{"formula": "rhombohedral Al7NAs6", "sg": "R3, rhombohedral", "case": "magnesium-for-aluminum substitution (site 1 of 3), 1 in 21", "xc": "AK13", "largest local spin magnetic moment μ_spin [Bohr magnetons]": 0.069}
{"formula": "trigonal VSnInBr6", "sg": "P312, trigonal", "xc": "r²SCAN", "largest local spin magnetic moment μ_spin [Bohr magnetons]": 2.301}
{"formula": "monoclinic gadolinium digermanate", "sg": "C2/m, monoclinic", "xc": "PBEsol", "largest local spin magnetic moment μ_spin [Bohr magnetons]": 6.858}
{"formula": "monoclinic SnEuF7", "sg": "P21, monoclinic", "case": "(100) slab, 11.8 Å film", "xc": "PBEsol", "largest local spin magnetic moment μ_spin [Bohr magnetons]": 5.964}